{"formula": "Mo3Ge/Ge(110) stack", "xc": "r2SCAN with HSE06 band edges", "electron Schottky barrier [eV]": 0.63, "hole Schottky barrier [eV]": 0.02}
{"formula": "cubic LaSb(100)/monoclinic YNbO4(010) interface", "xc": "r2SCAN+rVV10", "shortest interatomic distance across the interface [Å]": 2.42, "interface dipole potential [eV]": -0.01}
{"formula": "In0.375Al0.25Ga0.375As0.875Sb0.125/In0.4375Ga0.5625As0.6875Sb0.3125 on InP(001)", "xc": "HSE06 + SOC", "ΔEc (In0.4375Ga0.5625As0.6875Sb0.3125 relative to In0.375Al0.25Ga0.375As0.875Sb0.125) [eV]": -0.117, "ΔEv (In0.375Al0.25Ga0.375As0.875Sb0.125 relative to In0.4375Ga0.5625As0.6875Sb0.3125) [eV]": -0.344, "calculated band gap of In0.375Al0.25Ga0.375As0.875Sb0.125 [eV]": 0.861, "calculated band gap of In0.4375Ga0.5625As0.6875Sb0.3125 [eV]": 0.401}
{"formula": "a-Al2O3/Ti3Mg interface", "xc": "r2SCAN with HSE06 band edges", "remark": "a learned potential made the glass; doubtful", "hole Schottky barrier [eV]": 4.73}